DFT results

Calculations on N_O in amorphous In-Ga oxide (In:Ga = 1:1) (at an O site originally bonded to Ga at 1.82 Å, Ga at 2.01 Å, In at 2.16 Å, In at 2.20 Å) with DFT (r2SCAN) (remark: a learned potential made the glass; not checked against measurements, and a related check on crystals missed; one site in one model; includes a lasting rearrangement of the glass) yield a transition level above valence band (+1/-1) of 1.48 eV.